A Ga atom (bonded to 5 O; 3.78 Å from the defect) at interstitial H (charge -1; as H on metal; nearest metals In at 1.9 Å, In at 2.3 Å, Ga at 3.2 Å, In at 3.2 Å and In at 3.3 Å) in low-density amorphous structure of InGaZnO4 at 5.53 grams per cubic centimetre was studied in LAK on r²SCAN geometries (remark: such values missed their lab check; a learned potential made the glass; usually not the lowest form at this charge; the sign means little, as η is near 1), where its nuclear quadrupole coupling constant C_Q of ⁷¹Ga equals 6.4 MHz.